Computed values

RPBE//r2SCAN+rVV10 predicts that the etch step (*NH)3SiF + HF(g) → (*NH)2SiF2 + *NH2 (HF breaking the Si-N back bond; NH in place of three of the site's O neighbours) on α-cristobalite SiO2(101) with 4.9 single silanols per nm² (1.63 nm² cell) (remark: not checked against measurements) has an adsorption energy before reaction (negative if bound) of -0.37 eV, a reaction energy (from the separated reactants to the product) of 0.11 eV and a reaction energy (from the separated reactants to the product, at the best site found) of -0.31 eV. RPBE//r2SCAN+rVV10 predicts that the etch step (*Si)2(*SiH)Si(OH) + HF(g) → (*Si)2SiF(OH) + *SiH2 (HF breaking the Si-Si dimer bond) on Si(100)-(2×1) with one OH and one H on each dimer, all OH on the same side of the dimer row (in-plane supercell area: 1.18 nm2) (remark: not checked against measurements) has an adsorption energy before reaction (negative if bound) of -0.44 eV and a reaction energy (from the separated reactants to the product) of -0.83 eV.